DFT results

Calculations on the reaction O-H* + Si(NCO)4 → O-Si(NCO)3* + HNCO at a full inhibitor layer of (dimethylamino)trimethylsilane (bound by SiMe3(NMe2) + H* → SiC3H9* + C2H7N; 2.8 per nm²), less one molecule per cell, on a-SiO2 with a surface OH coverage of 4.1 per nm² (in-plane cell area 1.45 nm², pressure of the gas 10 Pa) with transition-state theory on HSE06-D3(BJ)//r²SCAN+rVV10 (remark: not checked against measurements; one patch of a glass that a learned potential made; the slab has a lower form; with estimated vibrations) yield a log10(r_net / s⁻¹) per site at 150 °C, competing reactions neglected of -11.3, a log10(r_net / s⁻¹) per site at 250 °C, competing reactions neglected of -9.6 and a log10(r_net / s⁻¹) per site at 350 °C, competing reactions neglected of -8.5.

Calculations on the reaction Ru(EtCp)2 → C14H17Ru* + H* (by C-H scission; Ru(EtCp)2 = bis(ethylcyclopentadienyl)ruthenium) at a full inhibitor layer of octylphosphonic acid (bound by OctPO3H2 → PC8H18O3* + ½ H2; 5.7 per nm²) on bare Ru(0001) (1.57 nm² cell, gas at 10 Pa) with transition-state theory on optB88-vdW//r²SCAN+rVV10 (remark: not checked against measurements; a structure isn't fully relaxed; a surface atom is drawn up, over an unknown barrier; from a constrained structure, not a true saddle; the final products' energy is unknown; with estimated vibrations) yield a log10(r_net / s⁻¹) per site at 150 °C, competing reactions neglected of -137.6, a log10(r_net / s⁻¹) per site at 250 °C, competing reactions neglected of -111.6 and a log10(r_net / s⁻¹) per site at 350 °C, competing reactions neglected of -93.9.

With transition-state theory on rev-vdW-DF2//r²SCAN+rVV10, we obtain for the reaction Cl* + Hf(NMe2)4 → NMe2* + HfCl(NMe2)3 (Hf(NMe2)4 = tetrakis(dimethylamido)hafnium) on chlorinated monoclinic HfO2(-111), with 2.3 terminal Cl and 6.9 bridging Cl per nm² (1.31 nm² cell, gas at 10 Pa) (remark: this method missed its lab check on sticking probabilities; a lower path may exist; includes the strain of a crowded layer) a log10(r_net / s⁻¹) per site at 150 °C, competing reactions neglected of -15.9, a log10(r_net / s⁻¹) per site at 250 °C, competing reactions neglected of -14.0, a log10(r_net / s⁻¹) per site at 350 °C, competing reactions neglected of -12.7 and a log10(r_net / s⁻¹) per site at 450 °C, competing reactions neglected of -11.7.

With transition-state theory on r²SCAN+rVV10, we obtain for WOCl4 adsorbed on a full inhibitor layer of aniline (bound by aniline → C6H6N* + ½ H2; 2.7 per nm²) on bare (110) face of tungsten (lateral cell area: 1.48 nm²) (remark: not checked against measurements; each molecule is taken to wait as the bound ion; the adsorbed precursor is ionized, so this holds only at about one per cell; with estimated vibrations) an activation energy for molecular desorption from the Arrhenius equation at 400 °C of 1.86 eV, a log10 of the prefactor of molecular desorption in s⁻¹ at 400 °C of 16.7, a 250 °C rate constant for desorption as the intact molecule, as log10(k/s⁻¹) of -1.3, a 400 °C rate constant for desorption as the intact molecule, as log10(k/s⁻¹) of 2.8 and a 550 °C rate constant for desorption as the intact molecule, as log10(k/s⁻¹) of 5.3.

Calculations on trimethylgallium adsorbed on a full inhibitor layer of aniline (bound by aniline → C6H6N* + ½ H2; 4.5 per nm²) on clean (100)-oriented TiN surface (in-plane cell area 1.78 nm², pressure of the gas 10 Pa) with transition-state theory on rev-vdW-DF2//r²SCAN+rVV10 (remark: not checked against measurements; with estimated vibrations) yield a log₁₀ of the equilibrium fractional surface coverage of the undissociated molecule at 250 °C, reactions excluded of -9.2.

With transition-state theory on ωB97M-V//r²SCAN+rVV10, we obtain for the reaction N-H* + Ru(EtCp)(NC4H4) → N-Ru(EtCp)* + pyrrole (Ru(EtCp)(NC4H4) = (ethylcyclopentadienyl)(pyrrolyl)ruthenium) on a-Si3N4 slab terminated by NH2 (4.3 nm⁻²) and NH (4.3 nm⁻²) (in-plane cell area 1.16 nm², pressure of the gas 10 Pa) (remark: r2SCAN+rVV10 missed its lab check on sticking probabilities; an upper limit; its edge-sharing tetrahedra may be unusually reactive; one patch of a glass that a learned potential made; the slab has a lower form) a log10(r_net / s⁻¹) per site at 150 °C, competing reactions neglected of -7.6, a log10(r_net / s⁻¹) per site at 250 °C, competing reactions neglected of -6.5, a log10(r_net / s⁻¹) per site at 350 °C, competing reactions neglected of -5.7 and a log10(r_net / s⁻¹) per site at 450 °C, competing reactions neglected of -5.1.

Calculations on (cyclopentadienyl)trimethoxohafnium adsorbed on a full inhibitor layer of aniline (bound by aniline → C6H6N* + ½ H2; 5.4 per nm²) on bare (111) face of copper (lateral cell area: 1.48 nm²) with transition-state theory on optB88-vdW//r²SCAN+rVV10 (remark: not checked against measurements; with estimated vibrations) yield a 150 °C rate constant for desorption as the intact molecule, as log10(k/s⁻¹) of 11.5 and a 250 °C rate constant for desorption as the intact molecule, as log10(k/s⁻¹) of 12.8.